r2SCAN predicts that GaAl2N2P [Cm] has a conduction-band effective mass of 0.32 m0.
r2SCAN gives orthorhombic Sc2FeRuIn2 [Amm2] (remark: doubtful: the gap is so narrow that the bands may be inverted) a conduction-band effective mass of 6.79 m0.